Simulation summary

According to PET-OMat-S (machine-learned potential), Al₈P₅Sb₃ (Amm2) (remark: without LO-TO splitting) has a top zone-centre optical mode of 415 cm⁻¹.
According to MACE-MPA-0 (machine-learned potential), CoPtCuAl6 (P4mm) has a C44 of 46.11 GPa, a Poisson's ratio (Voigt–Reuss–Hill average) of 0.308, an aggregate compressional wave velocity VP of 5.925 km s⁻¹, a transverse sound velocity vt of the polycrystalline aggregate of 3.121 km s⁻¹ and a Debye temperature from elastic wave velocities of 410.5 K.
At the r²SCAN level, VTiCN (R3m) (with the lattice vectors of VHfCN) shows a D(E) averaged from about 0.2 eV below to about 0.2 eV above EF of 0.506 states/eV per atom and an average Fermi velocity of 3.725 10⁵ m/s.
According to GGA-PBEsol, Au₄SnSb (P4mm) has a bulk elastic modulus of 108 GPa.
At the HSE06+D3 level, C₈H₄As₂ (P2₁/c) shows an atomic volume of 15.8 Å^3/atom.
At the SevenNet-0 (machine-learned potential) level, HfW₄Si₃C₈ (P3m1) (remark: without LO-TO splitting) shows a top zone-centre optical mode of 831 cm⁻¹.
According to GGA-PBEsol, Ca₂V₂N₃ (C2/m) has a density of 4.103 g cm⁻³, a mean NN distance of 2.050 Å, a lattice parameter along the a axis of 10.48 Å, a unit-cell parameter b of 3.243 Å, a length of lattice vector c of 5.534 Å and a conventional unit-cell parameter β of 105.4 °.
At the PET-OMat-S (machine-learned potential) level, Fe₃CoPtNi₇ (Pmm2) shows a shear modulus (VRH average) of 95.60 GPa, an E_Hill of 227.1 GPa, a Poisson's ratio (Voigt–Reuss–Hill average) of 0.188, an aggregate compressional wave velocity VP of 4.978 km s⁻¹, a transverse sound velocity vt of the polycrystalline aggregate of 3.087 km s⁻¹ and a Debye temperature from elastic wave velocities of 449.1 K.
According to DFT-LDA, Ba₂C₃ (Pnnm) has a direction-averaged hole mass mh (harmonic mean) of 0.852 m₀.
At the GGA-PBEsol level, RbAlSe2O8 (P-3m1) (at 8 GPa) (remark: doubtful) shows a direction-averaged hole mass mh (harmonic mean) of 2.566 m₀.
At the r²SCAN level, V₂CrRh₅ (Cm) (remark: doubtful) shows a magnetic moment per atom of 0.16 μ_B/atom.
According to r²SCAN, Ba3IrO6 (C2/m) has an E_form of -2.25 eV per atom.
At the OFR2 level, SrCaAu2In2 (P-3m1) shows an E_form of -0.67 eV per atom.
According to r²SCAN+D3(BJ), Ga₄TeSe₃ (Cm) (uniaxially strained by +1.6% along [010]) has an effective mass of electrons of 0.17 m₀.
According to PBEsol+DMFT, Cr2NiIr5 (I4/mmm) has a calculated bandgap energy of 0.00 eV.
At the PET-OMAD-S (machine-learned potential) level, CdAg₃ (Cmcm) shows an atomic volume of 17.3 Å^3/atom.
According to GGA-PBEsol, Ta₃Nb₂Rh (P4/mmm) ((001) in-plane biaxial strain of +0.75%) has a D(E) averaged from about 0.2 eV below to about 0.2 eV above EF of 0.817 states/eV per atom, a strain energy per atom of 1.653 meV per atom and a mean in-plane stress σ∥ (positive = tensile) of 2.397 GPa.
At the GGA-PBEsol level, Nb7Ni (R-3m) (+1% uniaxial strain along [11-20], other dimensions held) shows a D(E) averaged from about 0.4 eV below to about 0.4 eV above EF of 0.981 states/eV per atom, a strain energy per atom of 1.358 meV per atom and an axial stress under uniaxial loading (tensile positive) of 2.432 GPa.
At the GW (G0W0 from HSE06) level, SnWO₅ (C2) (uniaxial ε_[010] = +3%, ε⊥ = 0) shows a calculated smallest valence-to-conduction band gap at the same k-point of 4.452 eV.
At the r²SCAN level, Ta₃Ti₂W₃ (Immm) (uniaxially strained by -0.8% along [001]) shows a lattice parameter along the a axis of 3.244 Å, a unit-cell parameter b of 4.547 Å, a length of lattice vector c of 18.23 Å, a density of 14.70 g cm⁻³, a mean NN distance of 2.732 Å and a min. W–1NN distance of 2.672 Å.
At the GGA-PBEsol level, LaGa₂ (P6/mmm) (uniaxially strained by -2% along [1-100]) shows a D(E) averaged from about 0.2 eV below to about 0.2 eV above EF of 0.592 states/eV per atom, an average Fermi velocity of 4.403 10⁵ m/s, a strain energy per atom of 4.476 meV per atom and an axial stress under uniaxial loading (tensile positive) of -3.110 GPa.
According to GGA-PBEsol, Fe₇Pt₂Ni₅ (P4/mmm) has a D(E) averaged from about 0.4 eV below to about 0.4 eV above EF of 0.818 states/eV per atom, a spin polarisation of the electronic states near the Fermi level of -40.19 % and a maximum site-projected spin moment of 2.632 Bohr magnetons.
According to r²SCAN, VPt₂S₆ (R-3) (antiferromagnetic order between adjacent (10-11) planes) has a magnetic moment per atom of 0.00 μ_B/atom.
At the rVV10 level, C₆H₂₂Br₄N₂Sn (P-1) (remark: without LO-TO splitting) shows a top zone-centre optical mode of 3091 cm⁻¹.